Task: estimate the LDA result for BaFe2Se4 [I4/m] (+1.5% equibiaxial strain in (001)) (remark: not the ground state).
Answer: magnetic moment 0.0 μB per atom